Simulation summary

amorphous In-Ga-Zn oxide (In:Ga:Zn = 5:1:6), O atom (bonded to 3 In and 1 Zn at 2.08 to 2.35 Å), defect-free, quenched sample 1 by r²SCAN with semicore states (remark: such values missed their lab check; a learned potential made the glass) → ¹⁷O quadrupolar coupling constant C_Q 3.44 MHz